DFT results

r²SCAN run on rhombohedral FeInO3 (R32, #155), (10-14)-oriented surface finished: surface energy = 1.24 J/m²
r²SCAN+U run on trigonal MnFe6In3GaTiO18 (P312, #149), (10-10)-oriented surface (remark: may be polar) finished: surface energy = 1.27 J/m²
r²SCAN run on Nowotny–Juza LiZnP, (110)-oriented surface finished: surface energy = 0.67 J/m²
r²SCAN+rVV10 run on tetragonal AuAs2P (I-42d, #122), (213)-oriented surface finished: surface energy = 0.49 J/m²
r²SCAN run on Ti4CrMnInAl (R3m), (11-20) surface finished: surface energy = 1.81 J/m²
r²SCAN+rVV10 run on rhombohedral Cu3HgS8 (R-3, #148), (11-20)-oriented surface finished: surface energy = 0.58 J/m²
r²SCAN run on monoclinic Pd2Pt2In (C2/c, #15), (010)-oriented surface finished: surface energy = 1.34 J/m²
r²SCAN run on orthorhombic Ti2P (Pnma, #62), (112)-oriented surface finished: surface energy = 2.03 J/m²
r²SCAN run on trigonal MgAlNbWN4 (P3m1, #156), (01-12)-oriented surface finished: surface energy = 2.48 J/m²
r²SCAN run on hexagonal SrHgSn (P63mc, #186), (10-12)-oriented surface finished: surface energy = 0.61 J/m²
r²SCAN run on tetragonal Mn5Co2Al (P4/mmm, #123), (100)-oriented surface finished: surface energy = 2.08 J/m²
r²SCAN run on Mn2Co2Al3 (I4/mmm), (110) surface finished: surface energy = 1.96 J/m²
r²SCAN run on tetragonal CaFe2Si2 (I4/mmm, #139), (001)-oriented surface finished: surface energy = 1.45 J/m²
r²SCAN run on trigonal ZnGaAsPo (P3m1, #156), (10-10)-oriented surface finished: surface energy = 0.38 J/m²
r²SCAN run on Hf2Si (I4/mcm), (111) surface finished: surface energy = 2.42 J/m²
r²SCAN run on rhombohedral BaBiMgOsO6 (R3, #146), (2-1-13)-oriented surface finished: surface energy = 1.11 J/m²
r²SCAN run on hexagonal Co2Rh (P63/mmc, #194), (20-23)-oriented surface finished: surface energy = 2.53 J/m²
r²SCAN run on ScMnAl2Si2 (P63/mmc), (0001) surface finished: surface energy = 1.50 J/m²
r²SCAN run on cubic Ti2MnCo (Fm-3m, #225), (311)-oriented surface finished: surface energy = 2.46 J/m²
r²SCAN+rVV10 run on tetragonal Ca8CoBi3N3 (P4/mmm, #123), (101)-oriented surface finished: surface energy = 1.11 J/m²
r²SCAN run on monoclinic Fe7Al (C2/m, #12), (201)-oriented surface finished: surface energy = 2.42 J/m²
r²SCAN run on hexagonal Ba4BiFe5O13 (P63mc, #186), (0001)-oriented surface (remark: may be polar) finished: surface energy = 0.91 J/m²
r²SCAN run on BaTcO3 (P63/mmc), (10-12) surface finished: surface energy = 1.30 J/m²
r²SCAN run on trigonal Ba4CoO4S (P3m1, #156), (01-12)-oriented surface (remark: may be polar) finished: surface energy = 0.58 J/m²